Calculated properties

When CuMoNb2 (P4/mmm) is calculated with HSE12s, the electronic density of states near the Fermi level (within about 0.4 eV) is 0.628 states/eV per atom.

When Rh6Ti5V (Immm) is calculated with HSE06, the electronic density of states near the Fermi level (within about 0.4 eV) is 0.457 states/eV per atom.